Relaxed structures from a DFT study of Li at the Σ5 (210)[001] symmetric tilt grain boundary in bcc Mo

They can include metastable forms and reference structures, such as a clean host or a free molecule. Learned potentials proposed many of the starting structures, and made any amorphous part.

A periodic cell (1 Li and 145 Mo atoms), relaxed in r2SCAN with the first 21 atoms held:
146
Lattice="12.6031 0 0 0 7.0453 0 0 0 26.1918" pbc="T T T"
Mo 9.452 1.679 0
Mo 4.401 1.765 0.131
Mo 6.965 1.769 0.29
Mo 2.405 4.184 1.033
Mo 5.536 4.225 1.046
Mo 8.645 4.182 1.039
Mo 11.814 4.15 1.012
Mo 0.781 6.439 1.406
Mo 10.29 6.401 1.434
Mo 7.126 6.347 1.508
Mo 3.927 6.376 1.476
Mo 11.779 6.347 24.684
Mo 2.375 6.376 24.716
Mo 5.52 6.439 24.786
Mo 8.614 6.401 24.758
Mo 0.765 4.225 25.146
Mo 3.897 4.184 25.158
Mo 7.091 4.15 25.18
Mo 10.26 4.182 25.152
Mo 11.94 1.769 25.902
Mo 1.901 1.765 26.061
Mo 11.822 1.42 2.274
Mo 2.43 1.408 2.365
Mo 5.534 1.39 2.485
Mo 8.664 1.396 2.454
Mo 0.815 3.528 3.029
Mo 10.243 3.528 3.042
Mo 3.979 3.537 3.068
Mo 7.097 3.532 3.093
Mo 2.384 5.667 3.696
Mo 5.534 5.658 3.742
Mo 8.685 5.657 3.723
Mo 11.838 5.669 3.662
Mo 0.804 0.695 4.4
Mo 10.267 0.696 4.428
Mo 3.953 0.702 4.453
Mo 7.109 0.699 4.467
Mo 2.38 2.836 5.131
Mo 11.832 2.833 5.106
Mo 5.533 2.84 5.198
Mo 8.681 2.835 5.175
Mo 0.807 4.941 5.81
Mo 3.96 4.944 5.844
Mo 10.258 4.937 5.822
Mo 7.11 4.95 5.867
Mo 2.383 0.006 6.529
Mo 11.833 0.004 6.505
Mo 5.533 0.005 6.582
Mo 8.686 0.003 6.561
Mo 0.805 2.109 7.221
Mo 3.956 2.117 7.274
Mo 7.106 2.122 7.281
Mo 10.257 2.111 7.253
Mo 2.384 4.22 7.919
Mo 11.833 4.217 7.897
Mo 5.535 4.223 7.979
Mo 8.683 4.221 7.952
Mo 0.806 6.361 8.624
Mo 10.257 6.357 8.64
Mo 3.965 6.361 8.665
Mo 7.107 6.373 8.709
Mo 2.376 1.391 9.369
Mo 5.52 1.39 9.44
Mo 8.692 1.393 9.412
Mo 11.837 1.391 9.352
Mo 0.793 3.523 9.996
Mo 3.933 3.531 10.048
Mo 10.277 3.525 10.023
Mo 7.108 3.529 10.071
Mo 2.357 5.659 10.637
Mo 11.84 5.666 10.616
Mo 8.777 5.637 10.706
Mo 5.449 5.62 10.784
Mo 0.816 0.709 11.582
Mo 4.019 0.655 11.638
Mo 10.196 0.671 11.609
Li 7.086 0.599 11.915
Mo 11.838 2.827 12.041
Mo 2.341 2.856 12.047
Mo 5.501 2.946 12.085
Mo 8.713 2.921 12.07
Mo 0.697 5.271 12.794
Mo 10.757 5.279 12.988
Mo 3.178 5.328 13.083
Mo 8.267 5.24 13.213
Mo 5.665 5.244 13.354
Mo 3.967 2.841 14.134
Mo 10.199 2.85 14.13
Mo 0.788 2.889 14.105
Mo 7.076 2.804 14.152
Mo 2.307 0.627 14.523
Mo 11.84 0.603 14.499
Mo 8.704 0.671 14.647
Mo 5.453 0.69 14.662
Mo 0.781 5.619 15.362
Mo 3.944 5.648 15.54
Mo 10.181 5.635 15.479
Mo 7.073 5.686 15.557
Mo 2.362 3.517 16.133
Mo 11.79 3.516 16.123
Mo 5.512 3.528 16.184
Mo 8.626 3.524 16.172
Mo 0.767 1.375 16.756
Mo 3.923 1.391 16.821
Mo 10.217 1.383 16.796
Mo 7.07 1.398 16.858
Mo 11.801 6.349 17.5
Mo 2.338 6.352 17.518
Mo 5.498 6.347 17.569
Mo 8.647 6.345 17.558
Mo 0.771 4.214 18.205
Mo 10.224 4.213 18.238
Mo 3.921 4.213 18.267
Mo 7.071 4.214 18.294
Mo 2.344 2.112 18.921
Mo 8.646 2.106 18.948
Mo 11.797 2.11 18.911
Mo 5.494 2.106 18.961
Mo 0.77 0 19.604
Mo 10.221 0 19.631
Mo 3.917 0.002 19.658
Mo 7.069 -0.001 19.689
Mo 2.346 4.942 20.345
Mo 11.799 4.941 20.328
Mo 5.497 4.935 20.384
Mo 8.649 4.935 20.372
Mo 0.768 2.834 20.992
Mo 10.221 2.832 21.023
Mo 3.916 2.832 21.054
Mo 7.068 2.831 21.086
Mo 2.349 0.696 21.744
Mo 11.797 0.694 21.726
Mo 5.496 0.694 21.79
Mo 8.637 0.692 21.771
Mo 0.771 5.654 22.446
Mo 3.921 5.664 22.494
Mo 7.068 5.668 22.532
Mo 10.221 5.657 22.469
Mo 2.327 3.535 23.122
Mo 11.812 3.528 23.102
Mo 5.489 3.525 23.166
Mo 8.663 3.528 23.151
Mo 0.766 1.386 23.708
Mo 10.24 1.395 23.74
Mo 3.869 1.407 23.822
Mo 7.08 1.421 23.918

A periodic cell (1 Li and 145 Mo atoms), relaxed in r2SCAN with the first 21 atoms held:
146
Lattice="12.6031 0 0 0 7.0453 0 0 0 26.1918" pbc="T T T"
Mo 9.452 1.679 0
Mo 4.401 1.765 0.131
Mo 6.965 1.769 0.29
Mo 2.405 4.184 1.033
Mo 5.536 4.225 1.046
Mo 8.645 4.182 1.039
Mo 11.814 4.15 1.012
Mo 0.781 6.439 1.406
Mo 10.29 6.401 1.434
Mo 7.126 6.347 1.508
Mo 3.927 6.376 1.476
Mo 11.779 6.347 24.684
Mo 2.375 6.376 24.716
Mo 5.52 6.439 24.786
Mo 8.614 6.401 24.758
Mo 0.765 4.225 25.146
Mo 3.897 4.184 25.158
Mo 7.091 4.15 25.18
Mo 10.26 4.182 25.152
Mo 11.94 1.769 25.902
Mo 1.901 1.765 26.061
Mo 11.826 1.428 2.279
Mo 2.432 1.418 2.378
Mo 5.532 1.397 2.488
Mo 8.665 1.401 2.454
Mo 0.819 3.542 3.042
Mo 10.248 3.536 3.046
Mo 3.977 3.549 3.081
Mo 7.096 3.537 3.09
Mo 2.385 5.68 3.711
Mo 5.532 5.669 3.749
Mo 8.69 5.665 3.719
Mo 11.846 5.68 3.67
Mo 0.812 0.712 4.417
Mo 10.276 0.704 4.423
Mo 3.951 0.714 4.461
Mo 7.11 0.708 4.464
Mo 11.842 2.849 5.12
Mo 8.688 2.848 5.165
Mo 2.384 2.855 5.162
Mo 5.529 2.856 5.203
Mo 0.816 4.958 5.836
Mo 10.269 4.954 5.823
Mo 3.955 4.963 5.866
Mo 7.107 4.96 5.86
Mo 8.691 0.019 6.55
Mo 11.851 0.022 6.521
Mo 2.386 0.025 6.567
Mo 5.525 0.024 6.593
Mo 10.268 2.127 7.242
Mo 0.814 2.132 7.261
Mo 3.953 2.137 7.295
Mo 7.108 2.13 7.278
Mo 8.692 4.237 7.931
Mo 11.85 4.239 7.917
Mo 5.534 4.243 7.993
Mo 2.39 4.252 7.984
Mo 10.268 6.375 8.639
Mo 0.834 6.382 8.679
Mo 3.949 6.377 8.718
Mo 7.104 6.377 8.677
Mo 2.389 1.419 9.421
Mo 5.528 1.411 9.431
Mo 8.685 1.416 9.373
Mo 11.846 1.424 9.366
Mo 10.261 3.546 10.013
Mo 0.798 3.569 10.049
Mo 7.131 3.542 10.056
Mo 3.952 3.566 10.091
Mo 11.829 5.688 10.636
Mo 8.708 5.681 10.654
Mo 2.38 5.687 10.849
Mo 5.591 5.67 10.785
Mo 0.827 0.71 11.6
Mo 10.256 0.713 11.592
Mo 3.97 0.65 11.664
Mo 7.095 0.68 11.654
Mo 2.344 2.876 12.083
Mo 5.549 2.911 12.077
Mo 8.705 2.852 12.061
Mo 11.8 2.869 12.056
Mo 10.311 5.288 12.832
Mo 0.291 5.296 12.906
Mo 7.691 5.299 13.036
Mo 5.173 5.266 13.303
Li 2.651 5.06 13.484
Mo 0.801 2.813 14.123
Mo 3.913 2.76 14.133
Mo 7.047 2.857 14.139
Mo 10.218 2.884 14.114
Mo 2.336 0.617 14.514
Mo 8.681 0.624 14.518
Mo 11.786 0.585 14.485
Mo 5.532 0.669 14.557
Mo 0.784 5.614 15.433
Mo 10.181 5.605 15.364
Mo 7.027 5.627 15.492
Mo 3.909 5.63 15.56
Mo 2.351 3.48 16.145
Mo 8.622 3.494 16.148
Mo 11.794 3.49 16.124
Mo 5.469 3.493 16.172
Mo 0.766 1.345 16.772
Mo 3.915 1.363 16.817
Mo 7.065 1.363 16.809
Mo 10.216 1.352 16.753
Mo 2.342 6.32 17.512
Mo 5.496 6.329 17.538
Mo 8.646 6.329 17.512
Mo 11.793 6.329 17.486
Mo 0.764 4.185 18.217
Mo 10.215 4.191 18.206
Mo 3.92 4.182 18.272
Mo 7.067 4.192 18.254
Mo 2.342 2.078 18.924
Mo 5.495 2.082 18.947
Mo 8.639 2.089 18.923
Mo 11.787 2.086 18.902
Mo 0.763 7.023 19.607
Mo 10.212 7.024 19.604
Mo 3.921 7.023 19.651
Mo 7.072 7.028 19.661
Mo 2.344 4.923 20.341
Mo 8.644 4.92 20.349
Mo 11.791 4.925 20.318
Mo 5.499 4.919 20.366
Mo 0.762 2.817 20.996
Mo 10.213 2.817 21.006
Mo 3.919 2.814 21.053
Mo 7.068 2.818 21.066
Mo 2.349 0.678 21.744
Mo 11.791 0.68 21.72
Mo 5.497 0.68 21.78
Mo 8.635 0.68 21.755
Mo 0.767 5.642 22.445
Mo 10.216 5.646 22.456
Mo 3.923 5.651 22.49
Mo 7.069 5.66 22.518
Mo 2.326 3.524 23.123
Mo 8.662 3.52 23.14
Mo 11.809 3.519 23.098
Mo 5.49 3.519 23.158
Mo 0.766 1.379 23.707
Mo 10.237 1.388 23.736
Mo 3.871 1.399 23.821
Mo 7.08 1.416 23.91

A slab (1 Li and 145 Mo atoms), relaxed in r2SCAN with the first 21 atoms held:
146
Lattice="12.6031 0 0 0 7.0453 0 0 0 38.36" pbc="T T F"
Mo 2.376 6.385 17.696
Mo 5.518 6.445 17.735
Mo 8.611 6.407 17.716
Mo 11.773 6.369 17.674
Mo 0.765 4.234 18.107
Mo 3.894 4.19 18.112
Mo 7.087 4.167 18.13
Mo 10.257 4.192 18.113
Mo 11.947 1.785 18.876
Mo 1.913 1.766 19.008
Mo 9.458 1.677 19.153
Mo 4.397 1.759 19.28
Mo 6.964 1.787 19.431
Mo 2.398 4.194 20.187
Mo 5.528 4.236 20.19
Mo 8.638 4.195 20.188
Mo 11.805 4.174 20.171
Mo 0.776 6.447 20.563
Mo 3.915 6.391 20.597
Mo 7.118 6.372 20.633
Mo 10.282 6.41 20.575
Mo 8.639 4.858 6.519
Mo 7.104 2.847 7.119
Mo 10.18 2.853 7.116
Mo 0.754 2.72 7.159
Mo 3.943 2.718 7.165
Mo 2.347 0.809 7.708
Mo 5.488 0.769 7.742
Mo 8.646 0.836 7.698
Mo 11.805 0.771 7.726
Mo 7.092 5.636 8.333
Mo 10.196 5.643 8.327
Mo 0.75 5.743 8.411
Mo 3.941 5.738 8.419
Mo 2.346 3.552 9.035
Mo 11.804 3.566 9.047
Mo 8.644 3.538 9.124
Mo 5.488 3.563 9.064
Mo 0.778 1.427 9.799
Mo 3.915 1.424 9.812
Mo 7.058 1.414 9.792
Mo 10.23 1.416 9.78
Mo 2.346 6.353 10.448
Mo 5.486 6.353 10.493
Mo 8.642 6.355 10.465
Mo 11.806 6.356 10.473
Mo 0.774 4.242 11.175
Mo 3.917 4.241 11.192
Mo 7.061 4.247 11.208
Mo 10.225 4.251 11.189
Mo 2.348 2.13 11.898
Mo 5.497 2.138 11.907
Mo 8.641 2.127 11.913
Mo 11.792 2.138 11.889
Mo 0.769 0.018 12.583
Mo 3.928 0.018 12.604
Mo 7.065 0.024 12.627
Mo 10.212 0.022 12.597
Mo 2.348 4.971 13.298
Mo 5.497 4.958 13.328
Mo 8.64 4.965 13.31
Mo 11.793 4.966 13.299
Mo 0.767 2.859 13.964
Mo 3.922 2.854 14.003
Mo 7.068 2.855 14.026
Mo 10.216 2.859 13.983
Mo 2.351 0.716 14.718
Mo 5.497 0.715 14.736
Mo 8.633 0.71 14.724
Mo 11.792 0.715 14.694
Mo 0.769 5.675 15.417
Mo 3.924 5.683 15.441
Mo 10.215 5.678 15.433
Mo 7.066 5.689 15.474
Mo 5.487 3.547 16.111
Mo 2.325 3.558 16.083
Mo 8.658 3.551 16.095
Mo 11.808 3.55 16.069
Mo 0.763 1.406 16.671
Mo 10.238 1.413 16.703
Mo 3.874 1.421 16.771
Mo 7.082 1.435 16.866
Mo 11.807 1.435 21.445
Mo 2.418 1.423 21.525
Mo 5.529 1.41 21.633
Mo 8.655 1.415 21.605
Mo 0.803 3.543 22.18
Mo 3.968 3.557 22.212
Mo 7.088 3.55 22.226
Mo 10.234 3.552 22.196
Mo 11.829 5.687 22.835
Mo 2.368 5.683 22.858
Mo 5.522 5.679 22.888
Mo 8.68 5.68 22.877
Mo 0.795 0.712 23.562
Mo 3.939 0.713 23.582
Mo 7.102 0.716 23.605
Mo 10.263 0.711 23.568
Mo 2.37 2.858 24.296
Mo 5.523 2.865 24.34
Mo 8.679 2.861 24.326
Mo 11.828 2.856 24.279
Mo 0.795 4.951 24.96
Mo 3.943 4.965 24.991
Mo 7.101 4.964 24.994
Mo 10.257 4.96 24.98
Mo 2.365 0.031 25.693
Mo 5.521 0.03 25.722
Mo 8.683 0.028 25.715
Mo 11.831 0.031 25.679
Mo 0.797 2.133 26.386
Mo 3.943 2.125 26.398
Mo 7.101 2.138 26.421
Mo 10.256 2.124 26.392
Mo 2.373 4.254 27.099
Mo 5.529 4.26 27.126
Mo 8.672 4.258 27.12
Mo 11.825 4.253 27.091
Mo 0.797 6.345 27.784
Mo 3.955 6.354 27.825
Mo 7.101 6.351 27.818
Mo 10.244 6.352 27.817
Mo 2.376 1.411 28.533
Mo 5.533 1.431 28.538
Mo 8.669 1.43 28.533
Mo 11.822 1.409 28.528
Mo 0.798 3.531 29.18
Mo 3.95 3.529 29.189
Mo 10.25 3.529 29.183
Mo 7.1 3.58 29.257
Mo 2.373 5.655 29.973
Mo 5.525 5.702 29.963
Mo 8.675 5.7 29.96
Mo 11.826 5.653 29.969
Mo 0.798 0.774 30.569
Mo 3.953 0.803 30.611
Mo 7.1 0.776 30.566
Mo 10.246 0.801 30.605
Mo 5.477 2.875 31.217
Mo 8.724 2.875 31.214
Mo 2.352 2.877 31.269
Mo 11.846 2.874 31.266
Mo 0.795 4.803 31.839
Mo 3.937 4.851 31.802
Mo 10.263 4.851 31.798
Li 7.101 5.192 32.331

A slab (1 Li and 145 Mo atoms), relaxed in r2SCAN with the first 21 atoms held:
146
Lattice="12.6031 0 0 0 7.0453 0 0 0 38.36" pbc="T T F"
Mo 2.376 6.385 17.696
Mo 5.518 6.445 17.735
Mo 8.611 6.407 17.716
Mo 11.773 6.369 17.674
Mo 0.765 4.234 18.107
Mo 3.894 4.19 18.112
Mo 7.087 4.167 18.13
Mo 10.257 4.192 18.113
Mo 11.947 1.785 18.876
Mo 1.913 1.766 19.008
Mo 9.458 1.677 19.153
Mo 4.397 1.759 19.28
Mo 6.964 1.787 19.431
Mo 2.398 4.194 20.187
Mo 5.528 4.236 20.19
Mo 8.638 4.195 20.188
Mo 11.805 4.174 20.171
Mo 0.776 6.447 20.563
Mo 3.915 6.391 20.597
Mo 7.118 6.372 20.633
Mo 10.282 6.41 20.575
Mo 5.481 4.863 6.501
Mo 8.651 4.861 6.497
Mo 0.768 2.693 7.14
Mo 3.972 2.866 7.113
Mo 7.067 2.87 7.061
Mo 10.162 2.868 7.11
Mo 2.329 0.792 7.703
Mo 5.486 0.787 7.722
Mo 8.65 0.786 7.717
Mo 11.809 0.794 7.7
Mo 7.067 5.639 8.321
Mo 3.933 5.657 8.336
Mo 10.203 5.659 8.331
Mo 0.767 5.75 8.421
Mo 2.341 3.553 9.049
Mo 11.796 3.555 9.044
Mo 5.494 3.531 9.121
Mo 8.642 3.53 9.116
Mo 0.767 1.428 9.795
Mo 3.904 1.417 9.778
Mo 7.067 1.398 9.782
Mo 10.232 1.417 9.772
Mo 2.331 6.35 10.46
Mo 5.479 6.35 10.503
Mo 8.656 6.35 10.498
Mo 11.806 6.35 10.456
Mo 0.767 4.241 11.177
Mo 3.912 4.248 11.19
Mo 10.224 4.249 11.18
Mo 7.067 4.251 11.216
Mo 2.347 2.129 11.891
Mo 5.497 2.129 11.915
Mo 8.637 2.128 11.91
Mo 11.792 2.128 11.886
Mo 0.77 0.018 12.575
Mo 3.926 0.022 12.604
Mo 7.065 0.027 12.629
Mo 10.208 0.021 12.591
Mo 2.346 4.964 13.306
Mo 5.496 4.954 13.329
Mo 8.637 4.955 13.323
Mo 11.793 4.964 13.296
Mo 0.768 2.857 13.96
Mo 3.921 2.855 13.999
Mo 7.067 2.85 14.027
Mo 10.214 2.857 13.979
Mo 2.351 0.713 14.714
Mo 5.496 0.711 14.736
Mo 8.633 0.708 14.725
Mo 11.792 0.713 14.699
Mo 0.769 5.676 15.411
Mo 3.923 5.681 15.441
Mo 10.214 5.675 15.427
Mo 7.065 5.685 15.47
Mo 5.485 3.545 16.111
Mo 8.66 3.547 16.103
Mo 2.324 3.555 16.086
Mo 11.808 3.551 16.071
Mo 0.764 1.406 16.667
Mo 10.239 1.411 16.7
Mo 3.874 1.421 16.77
Mo 7.082 1.432 16.866
Mo 11.809 1.437 21.443
Mo 2.417 1.424 21.524
Mo 5.529 1.409 21.631
Mo 8.657 1.415 21.604
Mo 0.803 3.545 22.181
Mo 7.088 3.549 22.227
Mo 3.966 3.56 22.217
Mo 10.236 3.555 22.202
Mo 11.83 5.689 22.836
Mo 2.368 5.684 22.86
Mo 5.522 5.677 22.885
Mo 8.679 5.678 22.874
Mo 0.795 0.717 23.567
Mo 3.94 0.712 23.581
Mo 7.102 0.715 23.608
Mo 10.263 0.71 23.568
Mo 2.369 2.857 24.298
Mo 5.524 2.863 24.337
Mo 8.678 2.859 24.323
Mo 11.829 2.856 24.28
Mo 0.795 4.953 24.96
Mo 3.943 4.97 25.003
Mo 7.102 4.96 24.991
Mo 10.256 4.965 24.993
Mo 2.363 0.027 25.696
Mo 5.524 0.025 25.716
Mo 8.681 0.023 25.709
Mo 11.833 0.027 25.681
Mo 0.797 2.145 26.402
Mo 3.943 2.119 26.396
Mo 7.102 2.136 26.415
Mo 10.257 2.118 26.389
Mo 2.368 4.254 27.106
Mo 5.526 4.251 27.121
Mo 8.677 4.25 27.114
Mo 11.831 4.253 27.098
Mo 7.101 6.347 27.811
Mo 0.796 6.353 27.779
Mo 3.949 6.358 27.849
Mo 10.251 6.357 27.842
Mo 2.367 1.422 28.523
Mo 5.532 1.418 28.531
Mo 8.67 1.417 28.525
Mo 11.832 1.421 28.518
Mo 3.948 3.529 29.176
Mo 10.253 3.529 29.171
Mo 0.799 3.583 29.24
Mo 7.1 3.567 29.239
Mo 2.387 5.671 29.964
Mo 5.521 5.665 29.966
Mo 8.681 5.664 29.962
Mo 11.813 5.669 29.96
Mo 0.798 0.762 30.542
Mo 3.96 0.85 30.635
Mo 7.1 0.758 30.559
Mo 10.24 0.849 30.63
Mo 2.389 2.844 31.22
Mo 5.503 2.827 31.207
Mo 8.698 2.825 31.204
Mo 11.81 2.842 31.217
Mo 3.933 4.847 31.768
Mo 10.267 4.848 31.764
Li 0.797 5.186 32.296

A slab (1 Li and 145 Mo atoms), relaxed in r2SCAN with the first 21 atoms held:
146
Lattice="12.6031 0 0 0 7.0453 0 0 0 38.36" pbc="T T F"
Mo 2.376 6.385 17.696
Mo 5.518 6.445 17.735
Mo 8.611 6.407 17.716
Mo 11.773 6.369 17.674
Mo 0.765 4.234 18.107
Mo 3.894 4.19 18.112
Mo 7.087 4.167 18.13
Mo 10.257 4.192 18.113
Mo 11.947 1.785 18.876
Mo 1.913 1.766 19.008
Mo 9.458 1.677 19.153
Mo 4.397 1.759 19.28
Mo 6.964 1.787 19.431
Mo 2.398 4.194 20.187
Mo 5.528 4.236 20.19
Mo 8.638 4.195 20.188
Mo 11.805 4.174 20.171
Mo 0.776 6.447 20.563
Mo 3.915 6.391 20.597
Mo 7.118 6.372 20.633
Mo 10.282 6.41 20.575
Li 11.766 5.197 6.02
Mo 8.658 4.827 6.492
Mo 5.491 4.874 6.505
Mo 0.775 2.696 7.137
Mo 3.968 2.856 7.119
Mo 7.068 2.858 7.06
Mo 10.165 2.873 7.08
Mo 2.339 0.771 7.704
Mo 5.48 0.791 7.717
Mo 8.639 0.789 7.716
Mo 11.812 0.788 7.71
Mo 7.053 5.639 8.325
Mo 3.926 5.663 8.338
Mo 10.197 5.67 8.322
Mo 0.781 5.748 8.411
Mo 11.8 3.566 9.024
Mo 5.493 3.527 9.12
Mo 8.641 3.532 9.121
Mo 2.341 3.553 9.051
Mo 0.771 1.43 9.793
Mo 3.907 1.417 9.785
Mo 7.068 1.401 9.782
Mo 10.229 1.425 9.769
Mo 5.484 6.348 10.494
Mo 2.337 6.352 10.471
Mo 8.653 6.352 10.501
Mo 11.806 6.354 10.46
Mo 0.768 4.245 11.174
Mo 3.912 4.249 11.191
Mo 7.07 4.25 11.215
Mo 10.226 4.253 11.175
Mo 2.346 2.131 11.893
Mo 5.497 2.128 11.915
Mo 8.639 2.129 11.91
Mo 11.792 2.133 11.88
Mo 0.769 0.02 12.576
Mo 3.925 0.022 12.606
Mo 7.066 0.027 12.627
Mo 10.209 0.022 12.587
Mo 2.346 4.964 13.309
Mo 5.496 4.955 13.328
Mo 8.639 4.955 13.322
Mo 11.793 4.965 13.295
Mo 0.768 2.859 13.959
Mo 3.921 2.857 14.001
Mo 7.068 2.852 14.026
Mo 10.215 2.858 13.977
Mo 2.352 0.714 14.714
Mo 5.497 0.712 14.737
Mo 8.633 0.709 14.724
Mo 11.792 0.714 14.697
Mo 0.769 5.677 15.411
Mo 3.924 5.682 15.442
Mo 10.215 5.676 15.426
Mo 7.066 5.686 15.47
Mo 5.486 3.546 16.111
Mo 8.66 3.548 16.102
Mo 2.324 3.555 16.087
Mo 11.808 3.551 16.071
Mo 0.764 1.407 16.667
Mo 10.239 1.412 16.699
Mo 3.875 1.422 16.769
Mo 7.083 1.433 16.864
Mo 11.808 1.436 21.443
Mo 2.417 1.423 21.524
Mo 5.529 1.409 21.631
Mo 8.657 1.415 21.604
Mo 0.803 3.543 22.18
Mo 7.088 3.548 22.227
Mo 3.966 3.559 22.217
Mo 10.236 3.555 22.201
Mo 11.829 5.687 22.836
Mo 2.368 5.682 22.86
Mo 5.522 5.676 22.886
Mo 8.679 5.678 22.875
Mo 0.795 0.714 23.565
Mo 3.94 0.71 23.58
Mo 7.102 0.714 23.609
Mo 10.263 0.708 23.567
Mo 2.37 2.855 24.298
Mo 5.524 2.861 24.338
Mo 8.678 2.858 24.324
Mo 11.829 2.853 24.28
Mo 0.795 4.95 24.959
Mo 3.944 4.969 25.004
Mo 7.102 4.958 24.991
Mo 10.256 4.964 24.994
Mo 2.364 0.024 25.696
Mo 5.524 0.024 25.718
Mo 8.68 0.023 25.711
Mo 11.833 0.024 25.681
Mo 0.797 2.138 26.396
Mo 3.944 2.116 26.396
Mo 7.102 2.138 26.416
Mo 10.255 2.115 26.389
Mo 2.368 4.25 27.103
Mo 11.83 4.248 27.096
Mo 5.526 4.252 27.121
Mo 8.676 4.251 27.115
Mo 0.797 6.347 27.78
Mo 7.101 6.35 27.802
Mo 10.253 6.353 27.849
Mo 3.946 6.354 27.856
Mo 2.365 1.414 28.521
Mo 5.532 1.417 28.534
Mo 8.671 1.416 28.529
Mo 11.834 1.413 28.516
Mo 3.947 3.527 29.179
Mo 10.252 3.527 29.174
Mo 0.799 3.571 29.223
Mo 7.1 3.574 29.241
Mo 2.381 5.662 29.964
Mo 5.514 5.668 29.971
Mo 8.687 5.667 29.968
Mo 11.82 5.66 29.96
Mo 0.797 0.759 30.542
Mo 7.1 0.76 30.559
Mo 3.947 0.857 30.631
Mo 10.252 0.857 30.625
Mo 2.388 2.842 31.201
Mo 5.501 2.848 31.206
Mo 8.7 2.846 31.203
Mo 11.811 2.84 31.198
Mo 3.941 4.852 31.765
Mo 10.26 4.853 31.761

A slab (1 Li and 146 Mo atoms), relaxed in r2SCAN with the first 21 atoms held:
147
Lattice="12.6031 0 0 0 7.0453 0 0 0 38.36" pbc="T T F"
Mo 2.376 6.385 17.696
Mo 5.518 6.445 17.735
Mo 8.611 6.407 17.716
Mo 11.773 6.369 17.674
Mo 0.765 4.234 18.107
Mo 3.894 4.19 18.112
Mo 7.087 4.167 18.13
Mo 10.257 4.192 18.113
Mo 11.947 1.785 18.876
Mo 1.913 1.766 19.008
Mo 9.458 1.677 19.153
Mo 4.397 1.759 19.28
Mo 6.964 1.787 19.431
Mo 2.398 4.194 20.187
Mo 5.528 4.236 20.19
Mo 8.638 4.195 20.188
Mo 11.805 4.174 20.171
Mo 0.776 6.447 20.563
Mo 3.915 6.391 20.597
Mo 7.118 6.372 20.633
Mo 10.282 6.41 20.575
Li 2.372 5.198 6.021
Mo 5.476 4.824 6.497
Mo 8.642 4.867 6.502
Mo 0.76 2.691 7.138
Mo 3.97 2.867 7.085
Mo 7.067 2.853 7.061
Mo 10.167 2.854 7.116
Mo 2.327 0.781 7.714
Mo 5.498 0.784 7.721
Mo 8.656 0.786 7.714
Mo 11.8 0.767 7.701
Mo 7.082 5.635 8.325
Mo 3.939 5.664 8.329
Mo 10.21 5.661 8.333
Mo 0.753 5.743 8.412
Mo 11.796 3.55 9.048
Mo 2.337 3.56 9.028
Mo 5.494 3.528 9.125
Mo 8.643 3.522 9.117
Mo 0.764 1.425 9.793
Mo 3.907 1.421 9.775
Mo 7.067 1.397 9.783
Mo 10.229 1.413 9.779
Mo 2.332 6.349 10.465
Mo 5.482 6.348 10.507
Mo 8.651 6.345 10.49
Mo 11.801 6.348 10.467
Mo 0.767 4.241 11.174
Mo 3.911 4.248 11.185
Mo 7.064 4.247 11.215
Mo 10.224 4.245 11.182
Mo 2.346 2.13 11.886
Mo 5.495 2.127 11.915
Mo 8.637 2.124 11.911
Mo 11.793 2.126 11.888
Mo 0.771 0.017 12.576
Mo 3.926 0.019 12.6
Mo 7.065 0.024 12.628
Mo 10.21 0.018 12.594
Mo 2.347 4.962 13.305
Mo 5.495 4.951 13.329
Mo 8.638 4.953 13.322
Mo 11.793 4.962 13.299
Mo 7.066 2.849 14.027
Mo 0.768 2.857 13.96
Mo 3.92 2.853 13.998
Mo 10.214 2.856 13.98
Mo 2.351 0.713 14.712
Mo 5.495 0.709 14.736
Mo 8.632 0.707 14.726
Mo 11.791 0.712 14.7
Mo 0.769 5.675 15.411
Mo 3.923 5.681 15.44
Mo 10.213 5.674 15.428
Mo 7.065 5.684 15.471
Mo 5.485 3.544 16.111
Mo 8.659 3.546 16.103
Mo 11.808 3.549 16.072
Mo 2.324 3.554 16.086
Mo 0.764 1.406 16.666
Mo 10.239 1.411 16.7
Mo 3.874 1.42 16.77
Mo 7.081 1.432 16.865
Mo 11.807 1.435 21.444
Mo 2.417 1.423 21.524
Mo 5.528 1.409 21.633
Mo 8.655 1.415 21.605
Mo 0.802 3.542 22.18
Mo 7.088 3.55 22.226
Mo 3.967 3.557 22.212
Mo 10.234 3.552 22.196
Mo 11.829 5.687 22.836
Mo 2.368 5.682 22.859
Mo 5.521 5.677 22.888
Mo 8.68 5.678 22.877
Mo 0.795 0.711 23.564
Mo 3.939 0.712 23.582
Mo 7.102 0.715 23.604
Mo 10.263 0.71 23.569
Mo 2.369 2.856 24.297
Mo 5.522 2.864 24.341
Mo 8.679 2.86 24.327
Mo 11.828 2.855 24.279
Mo 0.795 4.948 24.959
Mo 3.942 4.964 24.992
Mo 7.101 4.963 24.993
Mo 10.257 4.959 24.981
Mo 2.364 0.029 25.695
Mo 5.521 0.027 25.722
Mo 8.682 0.025 25.715
Mo 11.832 0.029 25.681
Mo 0.796 2.135 26.387
Mo 3.942 2.124 26.401
Mo 7.101 2.133 26.417
Mo 10.257 2.123 26.395
Mo 2.371 4.255 27.1
Mo 5.529 4.255 27.125
Mo 8.672 4.254 27.119
Mo 11.826 4.253 27.092
Mo 0.796 6.348 27.771
Mo 7.101 6.346 27.824
Mo 3.958 6.352 27.829
Mo 10.241 6.351 27.822
Mo 2.376 1.409 28.537
Mo 5.535 1.426 28.535
Mo 8.666 1.425 28.53
Mo 11.822 1.408 28.531
Mo 0.798 3.534 29.183
Mo 3.951 3.528 29.197
Mo 10.248 3.527 29.192
Mo 7.1 3.57 29.246
Mo 2.378 5.657 29.972
Mo 5.527 5.7 29.957
Mo 8.673 5.699 29.954
Mo 11.82 5.655 29.968
Mo 0.797 0.771 30.572
Mo 3.967 0.806 30.61
Mo 7.1 0.768 30.575
Mo 10.231 0.805 30.604
Mo 5.474 2.875 31.192
Mo 8.726 2.873 31.19
Mo 2.351 2.885 31.272
Mo 11.846 2.883 31.269
Mo 3.909 4.893 31.801
Mo 10.29 4.894 31.797
Mo 0.795 4.777 31.855
